Compound  Space group  Case  Method  Remark  Result
TiVSi4 (010) surface  Amm2, #38  8.7 Å thin film  r²SCAN  -  electronic DOS in a window of about ±0.2 eV centered on the Fermi energy 0.525 states/eV per atom
Sn3CGe2  P3m1  (11-20) surface, 6.1 Å film  LDA  doubtful  electronic DOS in a window of about ±0.2 eV centered on the Fermi energy 0.248 states/eV per atom
Pt2Mo-type VNi2 (001) surface  Immm, #71  11.3 Å thin film  r²SCAN  -  electronic DOS in a window of about ±0.2 eV centered on the Fermi energy 1.159 states/eV per atom
Fe2NiO3 (001) surface  I4/mmm, #139  13.0 Å thin film  GGA-PBE  -  electronic DOS in a window of about ±0.2 eV centered on the Fermi energy 0.698 states/eV per atom; spin polarization ratio near the Fermi energy -89.74 %; largest atomic spin magnetic moment 3.434 μB
hexagonal Pd2Ge (10-10) surface  P-62m, #189  17.3 Å thin film  LDA  -  electronic DOS in a window of about ±0.2 eV centered on the Fermi energy 0.261 states/eV per atom
hexagonal close-packed ruthenium metal (0001) surface  -  4.3 Å thin film  LDA+SOC  -  electronic DOS in a window of about ±0.2 eV centered on the Fermi energy 1.390 states/eV per atom
NaFeAs (sodium iron arsenide)  P4/nmm, #129  (100) surface, 5.8 Å thin film  r²SCAN  doubtful  electronic DOS in a window of about ±0.2 eV centered on the Fermi energy 1.078 states/eV per atom
Li2PdGa (110) surface  F-43m, #216  12.8 Å thin film  LDA  -  electronic DOS in a window of about ±0.2 eV centered on the Fermi energy 0.433 states/eV per atom
1T-NiTe2  P-3m1  -  LDA  -  electronic DOS in a window of about ±0.2 eV centered on the Fermi energy 0.530 states/eV per atom; mean magnitude of the group velocity on the Fermi surface 6.139 10⁵ m/s
MnP-type chromium monophosphide (001) surface  -  5.9 Å thin film  LDA  doubtful  electronic DOS in a window of about ±0.2 eV centered on the Fermi energy 1.258 states/eV per atom
GaAl  Aem2  (100) surface, 9.1 Å film  GGA-PBEsol  doubtful  electronic DOS in a window of about ±0.2 eV centered on the Fermi energy 0.229 states/eV per atom
osbornite (titanium mononitride)  -  (110) surface, 7.4 Å thin film  PW91  -  electronic DOS in a window of about ±0.2 eV centered on the Fermi energy 0.480 states/eV per atom
ordered W0.5Mo0.5Si2  -  (100)-oriented film, thickness ≈ 8 Å, indexed as {001} in the underlying tetragonal cell, Ge substituted for the outermost Si  optB86b-vdW  -  electronic DOS in a window of about ±0.2 eV centered on the Fermi energy 0.573 states/eV per atom
Zr2Al  I4/mcm  (101) surface, 16.9 Å film  LDA  -  electronic DOS in a window of about ±0.2 eV centered on the Fermi energy 1.147 states/eV per atom
CaSb2  -  (010) film, about 9 Å thick  PBE+U  doubtful  electronic DOS in a window of about ±0.2 eV centered on the Fermi energy 0.491 states/eV per atom
NbCrP (001) surface  Pnma, #62  3.7 Å thin film  PBE+rVV10L  -  electronic DOS in a window of about ±0.2 eV centered on the Fermi energy 0.970 states/eV per atom; largest atomic spin magnetic moment 0.427 μB
orthorhombic platinum silicide (001) surface  Pnma, #62  12.0 Å thin film  LDA  -  electronic DOS in a window of about ±0.2 eV centered on the Fermi energy 0.302 states/eV per atom
PdNiSi2  Pmm2  (110) surface, 6.8 Å film  r²SCAN+rVV10  -  electronic DOS in a window of about ±0.2 eV centered on the Fermi energy 0.308 states/eV per atom
PdAg3  P-6m2, #187  -  r²SCAN  -  electronic DOS in a window of about ±0.2 eV centered on the Fermi energy 0.333 states/eV per atom; mean magnitude of the group velocity on the Fermi surface 9.271 10⁵ m/s
Pt (platinum)  Fm-3m, #225  (001) surface, 17.9 Å thin film  rVV10  -  electronic DOS in a window of about ±0.2 eV centered on the Fermi energy 1.916 states/eV per atom
W2Ta (10-10) surface  P-3m1, #164  11.8 Å thin film  GGA-PBEsol  -  electronic DOS in a window of about ±0.2 eV centered on the Fermi energy 0.682 states/eV per atom
RuNiSi2  -  (110)-oriented film, approximately 8 Å thick, with Ir on the outermost Ru sites  GGA-PBE  -  electronic DOS in a window of about ±0.2 eV centered on the Fermi energy 0.482 states/eV per atom
NiAs-type lanthanum monoiodide  -  -  GGA-PBEsol  -  electronic DOS in a window of about ±0.2 eV centered on the Fermi energy 0.548 states/eV per atom; mean magnitude of the group velocity on the Fermi surface 3.715 10⁵ m/s
Mn2PAs  Pmc21  (010) surface, 17.7 Å film  GGA-PBEsol  -  electronic DOS in a window of about ±0.2 eV centered on the Fermi energy 0.585 states/eV per atom; spin polarization ratio near the Fermi energy -18.47 %; largest atomic spin magnetic moment 2.799 μB
HfCoNiSi2 (100) surface  I-4m2, #119  7.4 Å thin film  RPBE  doubtful: the average over energy may be far from the value at the Fermi level itself, and can even change the other way  electronic DOS in a window of about ±0.2 eV centered on the Fermi energy 0.724 states/eV per atom
TiRuO4  Cmmm, #65  -  GGA-PBEsol  -  electronic DOS in a window of about ±0.2 eV centered on the Fermi energy 0.569 states/eV per atom; spin polarization ratio near the Fermi energy -36.64 %; largest atomic spin magnetic moment 0.782 μB
B2 CoFe (110) surface  Pm-3m, #221  10.0 Å thin film  GGA-PBEsol  -  electronic DOS in a window of about ±0.2 eV centered on the Fermi energy 0.686 states/eV per atom; spin polarization ratio near the Fermi energy -54.72 %; largest atomic spin magnetic moment 2.879 μB
SrMn2P2 (11-20) surface  P-3m1, #164  7.5 Å thin film  GGA-PBEsol  -  electronic DOS in a window of about ±0.2 eV centered on the Fermi energy 0.678 states/eV per atom; spin polarization ratio near the Fermi energy 3.02 %; largest atomic spin magnetic moment 2.582 μB
epsilon-hafnium dihydride (100) surface  I4/mmm, #139  5.2 Å thin film  LDA (VWN)  -  electronic DOS in a window of about ±0.2 eV centered on the Fermi energy 0.316 states/eV per atom
Ag (elemental silver)  -  (0001)-oriented film, approximately 14 Å thick, with Ti on the outermost Ag sites  vdW-DF-C09  -  electronic DOS in a window of about ±0.2 eV centered on the Fermi energy 0.900 states/eV per atom; spin polarization ratio near the Fermi energy 14.81 %; largest atomic spin magnetic moment 0.877 μB
gamma-molybdenum monocarbide (11-20) surface  P-6m2, #187  10.1 Å thin film  GGA-PBEsol  -  electronic DOS in a window of about ±0.2 eV centered on the Fermi energy 0.442 states/eV per atom
Zintl phase sodium thallide (001) surface  -  3.7 Å thin film  GGA-PBEsol  doubtful  electronic DOS in a window of about ±0.2 eV centered on the Fermi energy 0.555 states/eV per atom